DFT results

crystal, space group, case, theory, remark, result, expt.
In2GaAlO6, #8, (010) plane strained biaxially by +0.5%, PBE0@PBE, -, computed smallest direct gap 4.195 eV, -
Ti5Co4Pt, P4/mmm, -, r2SCAN, doubtful, net moment 0.36 μB per atom, -
CsRbK2Cl4, #10, -, SCAN+rVV10, -, energy of formation -2.26 eV per atom, -
ZnCdO4, #14, -, DD-RSH-CAM, -, computed smallest direct gap 5.457 eV, -
C19H14F6N2, P-1, at 1 GPa, optB88-vdW, -, computed band gap 1.72 eV, -
parawollastonite-type cadmium metasilicate, -, uniaxially strained by -2% along [010], PBEsol, -, static permittivity 8.7, -
In2Al6As6BiSb, #8, applied [100]–[010] shear of +3%, PBEsol, -, energy relative to the unstrained cell 1.776 meV/atom; shear stress 0.736 GPa, -
V2Ru4ZnSi, P4/nmm, +4.5% biaxial strain in the (100) plane, MACE-MPA-0 (machine-learned potential), -, "energy relative to the unstrained cell 56.37 meV/atom; mean in-plane stress, positive in tension 13.17 GPa", -
Nb3Ru4In, #166, -, r2SCAN, -, density of states within about 0.2 eV of the Fermi level 0.999 states/eV per atom, -
Sc2CuC2, #12, uniaxially strained by -2% along [001], PET-OMat-S (machine-learned potential), doubtful: it relaxed to a cell whose proportions differ from the given one's by over 8%, volume 13.4 Å³ per atom, -
PdNi2Al, #123, -, PBEsol, -, net moment 0.16 μB per atom, -
Hf2Sn3S6Se4, #156, external pressure of 3 GPa, SCAN+rVV10, -, mean electron mass 0.50 electron masses, -
Cu4ScInAl2S4Se4, C2, -1% biaxial strain in the (100) plane, r2SCAN, -, lattice constant a 7.937 Å; lattice constant b 11.04 Å; lattice constant c 7.678 Å; density 4.503 g/cm³; mean distance to the nearest neighbour 2.329 Å; shortest distance from Al to its first shell of neighbours 2.264 Å, -
SrMg3Ge8O20, #6, -, rigid-ion Morse (force field), -, volume 10.8 Å³ per atom, -
Sc3IrO6, #148, (0001) plane strained biaxially by -1%, PBEsol, -, "energy relative to the unstrained cell 1.530 meV/atom; mean in-plane stress, positive in tension -2.015 GPa", -
Hf2Zr3N4, #164, external pressure of 3 GPa, PBEsol, -, density of states within about 0.2 eV of the Fermi level 0.468 states/eV per atom, -
Ag2CuAl9, #12, -, PET-OMat-S (machine-learned potential), without LO-TO splitting, top optical phonon 301 cm⁻¹, -
ScTiRuIn, #99, -, RPA@r2SCAN, -, energy of formation -0.50 eV per atom, -
FeGa, #221, -, rev-vdW-DF2, -, density of states within about 0.4 eV of the Fermi level 1.144 states/eV per atom; spin polarisation near the Fermi level -56.46 %; largest spin moment on one atom 0.675 μB, -
Sr2TeI2, #166, -, rev-vdW-DF2, -, hole mass (harmonic mean over directions) 0.611 m_e; shear modulus (Hill average) 9.12 GPa; Young's modulus (Hill average) 23.13 GPa; elastic constant C11 35.95 GPa; elastic constant C12 9.79 GPa, -
L12 PtCu3, -, -, WC, -, density of states within about 0.2 eV of the Fermi level 0.497 states/eV per atom; mean Fermi velocity 5.483 10⁵ m/s, -
AuNi4In, Cmmm, -, r2SCAN+rVV10, -, density of states within about 0.2 eV of the Fermi level 1.205 states/eV per atom, -
Sr6Ca6SnSi5, P-6, +1.5% biaxial strain in the (0001) plane, PBEsol, -, "energy relative to the unstrained cell 2.996 meV/atom; mean in-plane stress, positive in tension 1.087 GPa", -
Ta2O5 (tantalum pentoxide), #12, uniaxially strained by +2.4% along [001], HSE06, -, mean electron mass 0.72 electron masses, -
cubic calcium metasilicate perovskite, #221, -, LDA, -, hole mass (harmonic mean over directions) 0.861 m_e, -
WMo3S4Se2Te2, #156, "ordering with P3m1 symmetry, 0% of pairs unlike", PBEsol+DMFT, -, largest lasting moment of a d shell in the paramagnet 0.024 μB; largest instantaneous moment of a d shell 1.757 μB; mass enhancement of the quasiparticles 1.010, -
LaZrC2, R-3m, -, OFR2, -, density of states within about 0.2 eV of the Fermi level 0.633 states/eV per atom; mean Fermi velocity 4.210 10⁵ m/s, -
Ti2N2Se, P63/mmc, on the lattice of Hf2N2Se, SevenNet-l3i5 (machine-learned potential), -, elastic constant C44 12.28 GPa; Poisson's ratio (Hill average) 0.405; longitudinal speed of sound in a polycrystal 4.750 km/s; transverse speed of sound in a polycrystal 1.895 km/s; elastic Debye temperature 258.9 K, -
B4BiAsSb2, #38, (001) plane strained biaxially by -0.8%, PBEsol, -, volume 17.1 Å³ per atom, -
KCdCl2Br, #123, -, BLYP, -, energy of formation -1.51 eV per atom, -
chalcopyrite zinc silicon phosphide, -, (001) plane strained biaxially by -1.6%, r2SCAN50, -, computed smallest direct gap 4.258 eV, unstrained ZnSiP2 (I-42d): smallest direct gap 2.96 eV (298 K)
CaGaF5, C2/m, -, PBEsol, doubtful: it relaxed to a cell whose proportions differ from the given one's by over 8%, energy of formation -3.20 eV per atom, -